First-principles data

1. dhcp cobalt metal(0001), 4.0 Å thin film: GGA-PBEsol electronic DOS in a window of about ±0.2 eV centered on the Fermi energy 0.765 states/eV per atom, electron spin polarization in an energy window around E$_F$ -57.83 %, maximum atom-resolved spin moment 1.663 μ_B
2. 3C-SiC [F-43m], In substituting for Si, 1 in 16: PW91 (remark: doubtful) net spin magnetisation per cell 0.314 μ_B, maximum atom-resolved spin moment 0.031 μ_B
3. ordered Sc$_{0.6}$In$_{0.4}$N [#12], In-site Cd (Cd$_\text{In}$), 1 out of 6: r²SCAN substitution energy E$_{sub}$ 1.82 eV
4. ordered ZrSeTe$_{0.5}$S$_{0.5}$, freestanding sheet: HSEsol (remark: doubtful: it includes the strain energy of another functional's geometry) mixing energy relative to isostructural ZrSeTe and ZrSeS sheets 2.316 meV per atom
5. Si$_3$CGe$_2$(11$\bar{2}$0) [#156], 5.4 Å thin film: LDA (remark: doubtful: it includes the strain energy of another functional's geometry) surface formation energy 0.91 J m⁻²
6. Fe2CoPt [Cmcm], (001) surface, 6.1 Å film: r²SCAN work function 4.84 eV
7. TiSnSe4 [P3m1], As substituting for Se (site 3 of 4), 1 in 16: LDA (remark: doubtful: it includes the strain energy of another functional's geometry) substitution energy E$_{sub}$ 1.38 eV
8. ScSbSe2Te [R3m]: MACE-MPA-0+D3(BJ) (machine-learned potential) lowest zone-centre optic mode frequency (negative when imaginary) 56.40 cm⁻¹
9. TiSn$_3$S$_7$Se [#8], freestanding sheet, 2-layer stack: PBE+D3(BJ) conduction band minimum below the vacuum level 5.89 eV
10. CoNiCu(100) [#44], 4.9 Å thin film: GGA-PBEsol electronic DOS in a window of about ±0.2 eV centered on the Fermi energy 1.331 states/eV per atom, electron spin polarization in an energy window around E$_F$ -77.67 %, maximum atom-resolved spin moment 1.850 μ_B
11. MnPSe3 [C2/m], sheet, 1 layer: rev-vdW-DF2 work function 5.03 eV
12. CdCl2-type cobaltous chloride, freestanding sheet, 1 ML: WC maximum atom-resolved spin moment 2.446 μ_B
13. trilithium bismuthide, (0001)-oriented film, slab thickness of about 8 Å: PBEsol+D3(BJ) ionization potential (IP) 3.13 eV
14. ScMn$_2$S$_3$ [#71]: GGA-PBEsol atomic volume 16.5 Å^3/atom
15. Mn$_2$SO$_3$ [#26]: GGA-PBEsol net spin moment 1.00 μB/atom
16. LuNi2B2C [I4/mmm], Ag substituting for Ni, 1 in 10: r2SCAN+rVV10 electronic DOS in a window of about ±0.4 eV centered on the Fermi energy 0.415 states/eV per atom